Calculated properties

hafnium(IV) oxide [Pca21, no. 29], Ti(Hf)–F(O) pair, lowest-energy structure taken separately for each charge
functional: r2SCAN
remark: not checked against measurements
relaxation volume in charge state +1 with the Fermi level at the valence band maximum: -3.7 Å³
trace of the relaxation volume tensor for q = +1, E_F at the CBM: -1.9 Å³
strain derivative of the defect formation energy, dE_f/dε, for biaxial tension in the (001) plane, q = +1, E_F at the VBM: 67 meV/%
strain coefficient of the formation energy for uniaxial stress along [100], tension positive, charge state q = +1, E_F = VBM: -13 meV/%

4H-carborundum, V(C)–O(C) pair, at the global minimum of its migration energy profile
functional: HSE06
remark: a rival form or path lies close; not checked against measurements
relaxation volume in charge state +2 with the Fermi level at the valence band maximum: -2.0 Å³
trace of the relaxation volume tensor for q = +2, E_F at the CBM: -1.3 Å³

rock-salt magnesium monoxide, H(i)–F(O) pair, lowest-energy structure taken separately for each charge
functional: r2SCAN
remark: the pair may not be bound; not checked against measurements
relaxation volume in charge state +2 with the Fermi level at the valence band maximum: 8.5 Å³
trace of the relaxation volume tensor for q = +2, E_F at the CBM: 28.1 Å³
(dE_f/dε_∥)_min over orientations, (001) biaxial strain, tension positive, q = +2, E_F = E_VBM: -126 meV/%
max. slope of formation energy vs. (001) biaxial tensile strain across orientational variants of the defect, q = +2, E_F = VBM: -121 meV/%
strain derivative of the defect formation energy for uniaxial stress along [110] (tensile strain positive), charge state +2, E_F at the VBM, minimum over defect orientations: -79 meV/%
maximum strain derivative of the defect formation energy over orientations, uniaxial tension along [110], charge state +2, Fermi level at the VBM: -39 meV/%

diamond cubic elemental silicon, O(i)–C(i) pair, lowest-energy structure taken separately for each charge
functional: r2SCAN
relaxation volume in charge state +1 with the Fermi level at the valence band maximum: 16.6 Å³
trace of the relaxation volume tensor for q = +1, E_F at the CBM: 13.8 Å³
(dE_f/dε_∥)_min over orientations, (001) biaxial strain, tension positive, q = +1, E_F = E_VBM: -214 meV/%
max. slope of formation energy vs. (001) biaxial tensile strain across orientational variants of the defect, q = +1, E_F = VBM: 47 meV/%
strain derivative of the defect formation energy for uniaxial stress along [110] (tensile strain positive), charge state +1, E_F at the VBM, minimum over defect orientations: -157 meV/%
maximum strain derivative of the defect formation energy over orientations, uniaxial tension along [110], charge state +1, Fermi level at the VBM: 49 meV/%

alpha-quartz SiO2 [P3221], As on Si's site next to N on O's site, in its lowest form at each charge
functional: DD-r2SCAN
remark: not checked against measurements
relaxation volume in charge state +1 with the Fermi level at the valence band maximum: -4.7 Å³
trace of the relaxation volume tensor for q = +1, E_F at the CBM: 16.0 Å³

wurtzite gallium mononitride, Ir(i), lowest-energy structure taken separately for each charge
functional: r2SCAN
remark: not checked against measurements
relaxation volume in charge state +1 with the Fermi level at the valence band maximum: 22.7 Å³
trace of the relaxation volume tensor for q = +1, E_F at the CBM: 28.4 Å³
strain derivative of the defect formation energy, dE_f/dε, for biaxial tension in the (001) plane, q = +1, E_F at the VBM: -381 meV/%
strain derivative of the defect formation energy for uniaxial stress along [100] (tensile strain positive), charge state +1, E_F at the VBM, minimum over defect orientations: -130 meV/%
maximum strain derivative of the defect formation energy over orientations, uniaxial tension along [100], charge state +1, Fermi level at the VBM: -127 meV/%

β-Ga2O3 [C2/m], Sc on Ga's site, in its lowest form at each charge
functional: HSE06
remark: not checked against measurements
relaxation volume in charge state 0: 6.1 Å³
dE_f/dε for biaxial strain in the (001) plane, tension positive, q = 0: -104 meV/%
strain derivative of the defect formation energy under uniaxial tension along [100], charge state 0: -25 meV/%

indium gallium zinc oxide [P2/m, no. 10], Pt(Ga), cation-ordered structure, lowest-energy configuration for each charge state
functional: r2SCAN
remark: not checked against measurements
relaxation volume in charge state -1 with the Fermi level at the valence band maximum: 7.2 Å³
trace of the relaxation volume tensor for q = -1, E_F at the CBM: 4.0 Å³
strain derivative of the defect formation energy, dE_f/dε, for biaxial tension in the (001) plane, q = -1, E_F at the VBM: -191 meV/%
strain coefficient of the formation energy for uniaxial stress along [100], tension positive, charge state q = -1, E_F = VBM: 15 meV/%